First-principles data

| Crystal | Symmetry | System | Theory | Density of states within about 0.2 eV of the Fermi energy [states/eV per atom] | Average Fermi velocity [10⁵ m/s] |
|---|---|---|---|---|---|
| MgNb₂Ti | P4/mmm, no. 123 | keeping the MgZr₂Ti lattice | HISS+SOC | 0.987 | 2.456 |